Simulation summary

Crystal  Method  Remark  Result
the reaction CH3C* → CH2C* + H* on Ni/Si-terminated NiSi(111)  harmonic transition-state theory on r2SCAN+rVV10//rev-vdW-DF2  the same calculation in rev-vdW-DF2 missed its lab check on barriers  log₁₀ of the forward rate constant k_f (s⁻¹) at 200 °C 5.0; log₁₀ of the forward rate constant k_f (s⁻¹) at 300 °C 6.3; log₁₀ of the forward rate constant k_f (s⁻¹) at 400 °C 7.2; log10 of the reverse reaction rate per site in s⁻¹ at unit coverages and 300 °C 2.4
reaction SiH4* + F* → SiH3* + HF* on Si-terminated Mo3Si(110)  harmonic transition-state theory on RPBE//rev-vdW-DF2  -  log10 of the forward rate constant in s⁻¹ at 200 °C, per site at unit coverages -3.6; log10 of the forward rate constant in s⁻¹ at 300 °C, per site at unit coverages -0.7; log10 of the forward rate constant in s⁻¹ at 400 °C, per site at unit coverages 1.4; log10 of the reverse reaction rate per site in s⁻¹ at unit coverages and 300 °C 8.0
dissociation of adsorbed Ti(CH3CH(CH3)O) into adsorbed Ti and adsorbed CH3CH(CH3)O on N/Ti-terminated TiN(100)  harmonic transition-state theory on optB88-vdW//rev-vdW-DF2  the same calculation in rev-vdW-DF2 missed its lab check on barriers  log₁₀ of the forward rate constant k_f (s⁻¹) at 200 °C -2.2; log₁₀ of the forward rate constant k_f (s⁻¹) at 300 °C 0.3; log₁₀ of the forward rate constant k_f (s⁻¹) at 400 °C 2.1; log10 of the reverse reaction rate per site in s⁻¹ at unit coverages and 300 °C 10.6
the reaction TiCpCl2* → TiCpCl* + Cl* on Al-terminated Al3Ti(110)  harmonic transition-state theory on optB88-vdW//rev-vdW-DF2  the same calculation in rev-vdW-DF2 missed its lab check on barriers  log₁₀ of the forward rate constant k_f (s⁻¹) at 200 °C 9.7; log₁₀ of the forward rate constant k_f (s⁻¹) at 300 °C 10.3; log₁₀ of the forward rate constant k_f (s⁻¹) at 400 °C 10.7; log10 of the reverse reaction rate per site in s⁻¹ at unit coverages and 300 °C 11.7